Simulation summary

HSE06 hybrid DFT predicts that tetragonal MgTi2Pt2 [P4/mbm, #127] has a DOS within ~0.2 eV of EF of 0.388 states/eV per atom. optB86b-vdW gives the (100) tetragonal YbNi2Si2 surface [I4/mmm, #139] (t_film = 7.8 Å) (remark: doubtful) a DOS within ~0.2 eV of EF of 0.501 states/eV per atom. DFT-LDA gives orthorhombic Ca2PtAu [Amm2, #38] a DOS within ~0.2 eV of EF of 0.351 states/eV per atom and a ⟨vF⟩ of 6.735 10⁵ m/s. HSE06 hybrid DFT predicts that the (100) tetragonal Ca2LaAu2 surface [P4/mbm, #127] (t_film = 11.8 Å) (remark: doubtful) has a DOS within ~0.2 eV of EF of 0.581 states/eV per atom.